Formula, Symmetry, Case, Method, Emission width at 300 K (hole capture at charge 0) [eV]
3R-WSe2, R3m, Re on W's site, r2SCAN+rVV10 with HSE06 band edges, 0.20